First-principles data

[GGA-PBEsol] rhombohedral Ba₃SrPt (R3̄m), point defect La(Sr), 1 in 7: substitutional energy = 1.17 eV